Simulation summary

We ran CHGNet 0.3.0+D3(BJ) (machine-learned potential) on the calcium scandium vanadium oxide Ca2ScVO6 (I4/m) and found that its atomic volume is 11.6 Å3/atom.